Simulation summary

Ti<sub>3</sub>NiAl<sub>6</sub> in Amm2, orthorhombic
functional: MACE-MPA-0 (machine-learned potential)
bulk elastic modulus: 122 GPa

MgScCrS4 in Imma, Ti substituting for Sc, 1 in 4
functional: HISS
remark: doubtful
theoretical largest gap near E<sub>F</sub>: 2.616 eV

Pb<sub>2</sub>SnSSe<sub>2</sub> in Imm2, orthorhombic, (100) slab, t<sub>film</sub> = 6.3 Å
functional: HSE06 hybrid DFT
theoretical minimum direct energy gap: 0.687 eV

Rb2LaBiS4 in P2/m, Ti substituting for La, 1 in 4
functional: HISS
remark: doubtful
theoretical largest gap near E<sub>F</sub>: 2.772 eV

Mn<sub>2</sub>Fe<sub>2</sub>Co in Fmmm, orthorhombic, (010) slab, t<sub>film</sub> = 7.9 Å
functional: HSE06 hybrid DFT
remark: doubtful: it includes the strain energy of another functional's geometry
E<sub>surf</sub>: 1.55 J m-2

Zr<sub>4</sub>NiS<sub>8</sub> in C2/m, monoclinic, neutral missing S atom (v<sub>S</sub>) (site 3 of 3), periodic cell with 26 atoms
functional: BEEF-vdW
density of states within about 0.4 eV of the Fermi energy: 0.431 states/eV per atom

RbAlO2 in I-42d, (110) surface, 4.0 Å film
functional: HSE12s
theoretical E<sub>g</sub>: 4.06 eV

BaIrPdIn<sub>2</sub> in P4/nmm, tetragonal, neutral interstitial Ir (Ir<sub>i</sub>), relative to the pure elements, supercell of 30 atoms
functional: r2SCAN meta-GGA
ΔE<sub>f</sub>: 1.03 eV

V<sub>4</sub>W<sub>5</sub> in C2/m, monoclinic, (010) slab, t<sub>film</sub> = 8.6 Å
functional: r2SCAN meta-GGA
work function Φ: 4.84 eV

ordered Zn<sub>0.5</sub>Hg<sub>0.5</sub>Se in Cm, monoclinic
functional: Stillinger-Weber (force field)
v<sub>t</sub> (polycrystal): 1.796 km s⁻¹
Debye temperature derived from elastic moduli: 204.3 K

Sc<sub>4</sub>BiSe<sub>3</sub> in Pmmm, orthorhombic, neutral antisite Sc on the Bi sublattice (Sc<sub>Bi</sub>), periodic cell with 32 atoms
functional: DFT-LDA
density of states within about 0.4 eV of the Fermi energy: 0.714 states/eV per atom

Mo4SSeTe6 in P1, Sc substituting for Mo (site 2 of 4), 1 in 16
functional: BEEF-vdW
remark: doubtful: it includes the strain energy of another functional's geometry
energy of substitution: -1.44 eV

BeZnS2 in I-42d, neutral S vacancy, 32-atom cell, from the pure elements
functional: HSE06 hybrid DFT
remark: doubtful: it includes the strain energy of another functional's geometry
ΔE<sub>f</sub>: 3.92 eV

Sr<sub>2</sub>Ga<sub>2</sub>Al in C2/m, monoclinic, (010) slab, t<sub>film</sub> = 4.6 Å
functional: SOGGA
remark: doubtful
density of states within about 0.2 eV of the Fermi energy: 0.598 states/eV per atom

CaLa<sub>3</sub>Pt<sub>8</sub> in R3m, rhombohedral, neutral missing Pt atom (v<sub>Pt</sub>) (site 2 of 4), periodic cell with 48 atoms
functional: rev-vdW-DF2
density of states within about 0.4 eV of the Fermi energy: 0.538 states/eV per atom

Ti<sub>3</sub>Ag<sub>3</sub>S<sub>8</sub> in R-3m, rhombohedral, neutral missing S atom (v<sub>S</sub>) (next to 2 Ag and 2 Ti), periodic cell with 28 atoms
functional: r2SCAN meta-GGA
density of states within about 0.4 eV of the Fermi energy: 0.375 states/eV per atom

CoGa2Al6 in P-62m
functional: GGA-PBEsol
E<sub>f</sub>: -0.18 eV atom⁻¹

Nb3Se in Pm-3n
functional: GGA-PBEsol
bulk elastic modulus: 181 GPa

WMo<sub>2</sub>S<sub>4</sub>Te<sub>2</sub> in Cm, monoclinic, freestanding sheet, 1-layer slab
functional: PET-OMat-S+D3(BJ) (machine-learned potential)
cleavage energy: 0.56 J m-2

scheelite-type LiBiF<sub>4</sub>, (101) slab, t<sub>film</sub> = 4.8 Å
functional: SCAN+rVV10
conduction band minimum below the vacuum level: 1.99 eV

CaLaPd<sub>4</sub>Ga<sub>2</sub> in P-6m2, hexagonal, (11-20) slab, t<sub>film</sub> = 4.4 Å
functional: WC
theoretical E<sub>g</sub>: 0.00 eV

Ba2Y4Se3S3 in C2/m
functional: r2SCAN meta-GGA
volume: 25.7 Å³ per atom

YTi2Co2 in I4/mmm, (100) surface, 12.3 Å film
functional: HISS
remark: doubtful: it includes the strain energy of another functional's geometry
E<sub>surf</sub>: 1.84 J m-2

ZrRhAl<sub>5</sub> in P4/mmm, tetragonal, neutral interstitial Rh (Rh<sub>i</sub>), relative to the pure elements, supercell of 28 atoms
functional: r2SCAN meta-GGA
ΔE<sub>f</sub>: -1.39 eV